First-principles data

formula	space group	case	functional	result
monoclinic Mo$_{2}$ZrSe$_{4}$Te$_{2}$	Cm	+3% biaxial strain in the (010) plane, other dimensions held	r²SCAN+rVV10	nearest-neighbor distance averaged over all atoms 2.616 Å; minimum first-shell distance around Se 2.535 Å; longest Se–neighbour distance in the first coordination sphere 2.739 Å
monoclinic intermetallic Na$_{6}$CdSn$_{2}$	C2/m	-3% biaxial strain in the (100) plane, other dimensions held	r2SCAN	nearest-neighbor distance averaged over all atoms 2.996 Å; minimum first-shell distance around Na 3.097 Å; longest Na–neighbour distance in the first coordination sphere 3.807 Å
fcc copper	-	+3% uniaxial strain along [001], other dimensions held	r2SCAN	nearest-neighbor distance averaged over all atoms 2.532 Å; minimum first-shell distance around Cu 2.532 Å; longest Cu–neighbour distance in the first coordination sphere 2.570 Å
orthorhombic SnPtS$_{4}$ (tin platinum sulfide)	Imma	on the lattice of SnPtSe4	r2SCAN	nearest-neighbor distance averaged over all atoms 2.468 Å; avg. NN distance at the S site (3 neighbors) 2.541 Å
Cu3Mo13	Amm2	+1.5% shear strain between [100] and [001]	r2SCAN	nearest-neighbor distance averaged over all atoms 2.636 Å; minimum first-shell distance around Mo 2.651 Å; longest Mo–neighbour distance in the first coordination sphere 3.177 Å
monoclinic intermetallic Ag$_{2}$CuSn$_{9}$	C2/m	on the lattice of Ag2CuIn9	PBEsol	nearest-neighbor distance averaged over all atoms 2.812 Å; average first-shell bond length around the Sn site 3.184 Å
tetragonal intermetallic LaCo$_{2}$Zn$_{2}$	I4/mmm	on the lattice of LaPt2Zn2	r2SCAN	nearest-neighbor distance averaged over all atoms 2.629 Å; avg. NN distance at the Co site (5 neighbors) 2.633 Å
rhombohedral In$_{6}$AlAs$_{7}$ (indium aluminum arsenide)	R3m	on the lattice of In6AlSb7	r2SCAN	nearest-neighbor distance averaged over all atoms 2.789 Å; avg. NN distance at the As site (4 neighbors) 2.816 Å
orthorhombic intermetallic Co$_{2}$InAg$_{3}$Ru$_{4}$	Amm2	on the lattice of Co2InAg3Cu4	r2SCAN	nearest-neighbor distance averaged over all atoms 2.608 Å; avg. NN distance at the Ru site (13 neighbors) 2.724 Å
stannite-type copper cadmium tin sulfide	-	+1% uniaxial strain along [100], other dimensions held	HSE06	nearest-neighbor distance averaged over all atoms 2.386 Å; minimum first-shell distance around Cu 2.352 Å; longest Cu–neighbour distance in the first coordination sphere 2.352 Å
UCoGa5	P4/mmm	+3% uniaxial strain along [001], other dimensions held	r2SCAN	nearest-neighbor distance averaged over all atoms 2.614 Å; minimum first-shell distance around Co 2.472 Å; longest Co–neighbour distance in the first coordination sphere 2.472 Å
monoclinic ordered Ge$_{0.8}$Si$_{0.2}$C	Cm	+1.5% uniaxial strain along [010], other dimensions held	r2SCAN	nearest-neighbor distance averaged over all atoms 1.850 Å; minimum first-shell distance around Ge 1.978 Å; longest Ge–neighbour distance in the first coordination sphere 2.029 Å
W3Se2Te4	P3m1	+1.6% uniaxial strain along [1-100], other dimensions held	r²SCAN+rVV10	nearest-neighbor distance averaged over all atoms 2.666 Å; minimum first-shell distance around Se 2.571 Å; longest Se–neighbour distance in the first coordination sphere 2.585 Å
E-phase NiTiSi	-	+1.2% shear strain between [010] and [001]	r2SCAN	nearest-neighbor distance averaged over all atoms 2.378 Å; minimum first-shell distance around Ti 2.569 Å; longest Ti–neighbour distance in the first coordination sphere 2.899 Å
monoclinic SiSSe	P2	on the lattice of GeSSe	r²SCAN+D3(BJ)	nearest-neighbor distance averaged over all atoms 2.228 Å; avg. NN distance at the Si site (4 neighbors) 2.248 Å
orthorhombic ordered In$_{0.25}$Al$_{0.75}$P$_{0.25}$As$_{0.75}$	Pmm2	-2.4% uniaxial strain along [001], other dimensions held	HSE06	nearest-neighbor distance averaged over all atoms 2.437 Å; minimum first-shell distance around In 2.578 Å; longest In–neighbour distance in the first coordination sphere 2.580 Å